a single Al interstitial in bond-switching amorphous SiO2 of ordinary density (charge +3, mean over cells' lowest sites) was studied in DFT (r2SCAN) (remark: this method missed its lab check; the glass is a bond-switching model), where its nearest-neighbor distance of Al equals 1.82 Å.

Within DFT (r2SCAN), borosilicate glass with 4 B per 15 Si and one extra Al atom (charge +2, mean over cells' lowest sites) (remark: this method missed its lab check; the glass is a bond-switching model) is found to have a nearest-neighbor distance of Al of 1.77 Å.

Within DFT (r2SCAN), Si-site Al at the Si-core 30° partial (Shockley type, basal plane) in SiC [P63mc] (4H polytype, Burgers vector 1/3⟨1-100⟩, line along ⟨11-20⟩, glide plane (0001), core structure: glide set, with its core atoms paired along the line, one defect per 12.3 Å of line) is found to have a nearest-neighbor distance of Al at the dislocation core, charge state -1 of 1.99 Å, a Löwdin atomic charge of Al at the dislocation core (defect charge state -1) of 0.85 e, a separation between the most favourable binding site and the centre of the dislocation core in charge state -1 of 2.7 Å and an excess Voronoi cell volume in the defect-free core at its preferred segregation site (charge state -1) of 4.3 %.